First-principles data

With PET-MAD-S 1.6 (machine-learned potential), we obtain for ScInGaAlS6 (Cm, No. 8) (remark: doubtful: the cell and its end members may not have kept one structure) an energy of mixing from In2GaAlS6 and Sc2GaAlS6 in the Cm structure of -16.18 meV/atom.